{"formula": "Sc4Sb2AsTe", "sg": "P2/m", "xc": "DFT-r2SCAN", "plasma frequency [eV]": 3.46, "rms Fermi velocity [×10⁵ m/s]": 6.22, "resistivity times mean free path [×10⁻¹⁶ Ω m²]": 25.7, "lowest plasma frequency [eV]": 3.39, "highest plasma frequency [eV]": 3.52, "resistivity times mean free path along best axis [×10⁻¹⁶ Ω m²]": 25.2}
{"formula": "Cu3S8V4", "sg": "Cm", "xc": "DFT-r2SCAN", "plasma frequency [eV]": 0.48, "rms Fermi velocity [×10⁵ m/s]": 0.97, "resistivity times mean free path [×10⁻¹⁶ Ω m²]": 229, "lowest plasma frequency [eV]": 0.40, "highest plasma frequency [eV]": 0.61, "resistivity times mean free path along best axis [×10⁻¹⁶ Ω m²]": 174}
{"formula": "Al5Si", "sg": "Cm", "xc": "DFT-r2SCAN", "plasma frequency [eV]": 10.71, "rms Fermi velocity [×10⁵ m/s]": 13.4, "resistivity times mean free path [×10⁻¹⁶ Ω m²]": 5.99, "lowest plasma frequency [eV]": 10.24, "highest plasma frequency [eV]": 11.17, "resistivity times mean free path along best axis [×10⁻¹⁶ Ω m²]": 5.60}
{"formula": "Al6CuNi5", "sg": "Cmmm", "xc": "DFT-r2SCAN", "plasma frequency [eV]": 6.22, "rms Fermi velocity [×10⁵ m/s]": 7.24, "resistivity times mean free path [×10⁻¹⁶ Ω m²]": 9.56, "lowest plasma frequency [eV]": 5.91, "highest plasma frequency [eV]": 6.39, "resistivity times mean free path along best axis [×10⁻¹⁶ Ω m²]": 9.19}
{"formula": "BBiPt3", "sg": "C2/m", "xc": "DFT-r2SCAN", "plasma frequency [eV]": 4.26, "rms Fermi velocity [×10⁵ m/s]": 5.17, "resistivity times mean free path [×10⁻¹⁶ Ω m²]": 14.9, "lowest plasma frequency [eV]": 3.96, "highest plasma frequency [eV]": 4.71, "resistivity times mean free path along best axis [×10⁻¹⁶ Ω m²]": 12.5}
{"formula": "TaV4W5", "sg": "P4/mmm", "xc": "DFT-r2SCAN", "plasma frequency [eV]": 6.88, "rms Fermi velocity [×10⁵ m/s]": 5.63, "resistivity times mean free path [×10⁻¹⁶ Ω m²]": 6.79, "lowest plasma frequency [eV]": 5.98, "highest plasma frequency [eV]": 7.28, "resistivity times mean free path along best axis [×10⁻¹⁶ Ω m²]": 5.96}
{"formula": "ZrRh7", "sg": "Fm-3m", "xc": "DFT-r2SCAN", "plasma frequency [eV]": 6.63, "rms Fermi velocity [×10⁵ m/s]": 5.37, "resistivity times mean free path [×10⁻¹⁶ Ω m²]": 6.32}
{"formula": "FeMn3W2", "sg": "P63/mmc", "xc": "DFT-r2SCAN", "plasma frequency [eV]": 1.66, "rms Fermi velocity [×10⁵ m/s]": 1.55, "resistivity times mean free path [×10⁻¹⁶ Ω m²]": 29.8, "lowest plasma frequency [eV]": 1.63, "highest plasma frequency [eV]": 1.72, "resistivity times mean free path along best axis [×10⁻¹⁶ Ω m²]": 28.1}